Computed values

compound  case  functional  remark  ⁶⁷Zn C_Q [MHz]
In-Zn-O in the amorphous phase (In:Zn at. ratio 1:5)  Zn atom (bonded to 5 O; 3.48 Å from the defect) at interstitial H (charge +1; as a hydroxyl; nearest metals Zn at 2.4 Å, Zn at 2.4 Å, Zn at 2.5 Å, In at 2.7 Å and Zn at 2.7 Å)  LAK on r2SCAN geometries  such values missed their lab check; a learned potential made the glass  -16.9